rigid-ion Morse (force field) gives Zr2GeO6 in Immm, orthorhombic a lowest optical phonon at the zone centre (negative if imaginary) of -145.6 cm⁻¹.